Simulation summary

Within revPBE, Al2GaAsSb2(11-20) surface (space group P3m1) (4.3 Å thick) is found to have an ionization potential of 5.07 eV.